Calculated properties

compound	symmetry	method	result
orthorhombic MgPd5Si2	No. 71	r2SCAN	width of hyperbolic range 0.00 eV; mean interband ε2 from 800 to 2500 nm 38
cubic ScMg3Pd2	No. 227	r2SCAN	plasma frequency 3.51 eV; rms Fermi velocity 3.71 ×10⁵ m/s; resistivity times mean free path 17.4 ×10⁻¹⁶ Ω m²